crystal	system	method	remark	result
a-HfO2 slab with 6.7 surface OH per nm²	methoxo(methyl)bis(methylcyclopentadienyl)hafnium adsorbed on a full inhibitor layer of (dimethylamino)trimethylsilane (bound by SiMe3(NMe2) + H* → SiC3H9* + C2H7N; 2.5 per nm²), 1.19 nm² surface unit cell, gas-phase pressure of 10 Pa	transition-state theory on ωB97M-V//r²SCAN+rVV10	not checked against measurements; one patch of a glass that a learned potential made; with estimated vibrations	common logarithm of the fraction of sites occupied by the intact molecule at equilibrium at 250 °C, disregarding reactions -6.0
TiN(100) (clean surface)	tricarbonyl(trimethylenemethane)ruthenium adsorbed on a full inhibitor layer of butyltrihydroxysilane (bound by Si(nBu)(OH)3 → SiC4H11O3* + ½ H2; 5.6 per nm²), 1.78 nm² surface unit cell, gas-phase pressure of 10 Pa	transition-state theory on optB88-vdW//r²SCAN+rVV10	not checked against measurements; its electronic state is in doubt; with estimated vibrations	common logarithm of the fraction of sites occupied by the intact molecule at equilibrium at 250 °C, disregarding reactions -9.8
amorphous SiO2 with a methylated surface, used as a model of SiOCH, having 2.8 Si-CH3 and 1.4 OH per square nanometer	(benzene)(1,3-cyclohexadiene)ruthenium adsorbed on a full inhibitor layer of bis(dimethylamino)dimethylsilane (bound by SiMe2(NMe2)2 + H* → SiC4H12N* + C2H7N; 0.7 per nm²), 1.45 nm² surface unit cell, gas-phase pressure of 10 Pa	transition-state theory on optB88-vdW//r²SCAN+rVV10	not checked against measurements; one patch of a glass that a learned potential made; the slab may have a lower form; with estimated vibrations	common logarithm of the fraction of sites occupied by the intact molecule at equilibrium at 250 °C, disregarding reactions -6.3
Cu (111), bare	methanethiol adsorbed, 0.88 nm² surface unit cell, gas-phase pressure of 10 Pa	transition-state theory on r²SCAN+rVV10	-	common logarithm of the fraction of sites occupied by the intact molecule at equilibrium at 250 °C, disregarding reactions -4.1
Ru (0001), bare	dicarbonyl(cyclopentadienyl)cobalt adsorbed on a full inhibitor layer of bis(dimethylamino)dimethylsilane (bound by SiMe2(NMe2)2 → SiC6H17N2* + ½ H2; 1.9 per nm²), less one molecule per cell,, 1.57 nm² surface unit cell, gas-phase pressure of 10 Pa	transition-state theory on optB88-vdW//r²SCAN+rVV10	not checked against measurements; with estimated vibrations	common logarithm of the fraction of sites occupied by the intact molecule at equilibrium at 250 °C, disregarding reactions 0.0
a-Al2O3 slab with 7.2 surface OH per nm²	MoCl5 adsorbed on a full inhibitor layer of butyltrihydroxysilane (bound by Si(nBu)(OH)3 + OH* → SiC4H11O3* + H2O; 3.6 per nm²), less one molecule per cell,, 1.11 nm² surface unit cell, gas-phase pressure of 10 Pa	transition-state theory on rev-vdW-DF2//r²SCAN+rVV10	not checked against measurements; one patch of a glass that a learned potential made; the reference layer relaxed to a lower form; the slab has a lower form; with estimated vibrations	common logarithm of the fraction of sites occupied by the intact molecule at equilibrium at 400 °C, disregarding reactions -5.0
bare W(110)	dichlorobis(cyclopentadienyl)hafnium adsorbed on a full inhibitor layer of aniline (bound by aniline → C6H6N* + ½ H2; 2.0 per nm²), 1.48 nm² cell, gas at 10 Pa	transition-state theory on optB88-vdW//r²SCAN+rVV10	not checked against measurements; with estimated vibrations	common logarithm of the fraction of sites occupied by the intact molecule at equilibrium at 250 °C, disregarding reactions -3.8
Pt (111), bare	bis(ethylbenzene)molybdenum adsorbed, 1.07 nm² surface unit cell, gas-phase pressure of 10 Pa	transition-state theory on rev-vdW-DF2//r²SCAN+rVV10	this method missed its lab check on desorption; a structure isn't fully relaxed; crowded by its periodic images; its electronic state is in doubt; the adsorbed molecule has a nearly broken bond	common logarithm of the fraction of sites occupied by the intact molecule at equilibrium at 250 °C, disregarding reactions 0.0
Mo (110), bare	MoCl5 adsorbed on a full inhibitor layer of 1,2,4-triazole (bound by triazole → C2H3N3*; 2.6 per nm²), less one molecule per cell,, 1.54 nm² surface unit cell, gas-phase pressure of 10 Pa	transition-state theory on rev-vdW-DF2//r²SCAN+rVV10	not checked against measurements; with estimated vibrations	common logarithm of the fraction of sites occupied by the intact molecule at equilibrium at 400 °C, disregarding reactions 0.0
amorphous Si3N4, surface groups: 4.3 NH2/nm² + 4.3 NH/nm²	WF6 adsorbed on a full inhibitor layer of acetylacetone (enol) (bound by Hacac + NH2* → C5H7O2* + NH3; 3.4 per nm²), 1.16 nm² surface unit cell, gas-phase pressure of 10 Pa	transition-state theory on HSE06-D3(BJ)//r²SCAN+rVV10	not checked against measurements; one patch of a glass that a learned potential made; the slab has a lower form; with estimated vibrations	common logarithm of the fraction of sites occupied by the intact molecule at equilibrium at 400 °C, disregarding reactions -10.0
clean C54-TiSi2(001)	MoCl5 adsorbed on a full inhibitor layer of acetylacetone (enol) (bound by Hacac → C5H7O2* + H*; 2.6 per nm²), 1.57 nm² surface unit cell, gas-phase pressure of 10 Pa	transition-state theory on rev-vdW-DF2//r²SCAN+rVV10	not checked against measurements; each molecule is taken to wait as the bound ion; the adsorbed precursor is ionized, so this holds only at about one per cell; the slab has a lower form; with estimated vibrations	common logarithm of the fraction of sites occupied by the intact molecule at equilibrium at 400 °C, disregarding reactions -0.1
hydroxylated monoclinic ZrO2(-111), with 4.5 bridging OH per nm²	HfCl4 adsorbed on a full inhibitor layer of butylphosphonic acid (bound by BuPO3H2 + OH* → PC4H10O3* + H2O; 4.5 per nm²), less one molecule per cell,, 1.33 nm² cell, gas at 10 Pa	transition-state theory on optB88-vdW//r²SCAN+rVV10	not checked against measurements; a better pose may have been missed; the reference layer relaxed to a lower form; with estimated vibrations	common logarithm of the fraction of sites occupied by the intact molecule at equilibrium at 250 °C, disregarding reactions -6.5